Simulation summary

single Sb adatom at a triangular-microfacet step edge (B step) on the (111) face of Rh by PBEsol (remark: not checked against measurements) → adsorption energy at the step's foot, from the free atom (negative if bound) -5.785 eV
HfO2 layer on the (001) surface of silicon, O atom (bonded to 3 Hf at 1.98 to 2.27 Å; 3.7 Å from the defect's centre; 2.1 Å into the amorphous HfO2 from the interface) at an O vacancy (charge +2; 2.7 Å into the amorphous HfO2 from the interface) in a stack by HSE06 ΔSCF (remark: atoms' shifts narrowly missed their lab check; one small model of the interface; includes a wider rearrangement of the stack; atoms move off their sites) → core-level O 1s binding-energy shift (relative to the same atom without the defect) 0.62 eV
W in Pm-3n, P(i) center, P2 partial pressure of 1 bar, provided no compound precipitates by r2SCAN+rVV10 on rescaled r2SCAN geometries (remark: not checked against measurements) → log10 of the solubility in P atoms per host atom (100 °C) -44.7, log10 of the solubility in P atoms per host atom (400 °C) -27.0, log10 of the solubility in P atoms per host atom (800 °C) -18.8
HfO2 in Pca2_1, nearest-neighbor Mg(Hf)–N(O) pair, charge +2, at a 3-fold site of O, C1 symmetry, local vibrational mode: the highest of 2 by r2SCAN (remark: its lab check passed, but had no case like this) → harmonic wavenumber 1128 cm-1, harmonic wavenumber (¹⁵N in place of ¹⁴N at the defect's N) 1105 cm-1
t-ZrO2:Na (P42/nmc) with 6.25% Na on the cation sublattice and 4.69% charge-compensating V_O on the O sublattice, zero stress, one Zr30Na2O61 special quasirandom structure (SQS) by r2SCAN+rVV10 → effective coordination number of Na 5.4, mean bond length of Na 2.316 Å, effective coordination number of Zr 6.7, mean bond length of Zr 2.153 Å, effective coordination number of O 3.5, mean bond length of O 2.158 Å
bare TiN(100), N atom (in C4H12NSi; bonded to 2 C and Si, and to Ti of the surface) of the adsorbed product of the step SiH2(NEt2)2 → SiH2(NEt2)* + NEt2*, coverage 0.86 per nm² by r2SCAN on r2SCAN+rVV10 geometries (remark: the program warned about the relaxation's electronic state; the product may have lower forms; the hole is probably overscreened in this small cell) → Bader charge of N (with the core hole, counting its charge) -1.33 e, adsorbate's gain of Bader electrons with the core hole (which overstates the charge transfer) 0.49
the gas-phase oxidative addition CoCl2 + SiH2Cl2 → CoH(SiHCl2)Cl2 by r2SCAN-D4 on a saddle from the learned potential OrbMol-v2 (remark: not checked against measurements; DFT didn't confirm this saddle) → transition-state electronic energy relative to the separated reactants (quartet path) 171.4 kJ/mol
the reaction CH3C* → CH3* + C* on Al-terminated D023-ZrAl3(110) by harmonic transition-state theory on RPBE//rev-vdW-DF2 → log10 of the forward rate constant in s⁻¹ (200 °C) -1.5, log10 of the forward rate constant in s⁻¹ (300 °C) 1.1, log10 of the forward rate constant in s⁻¹ (400 °C) 2.9, log10 of the backward rate constant in s⁻¹ (300 °C, per site at unit coverages) 2.7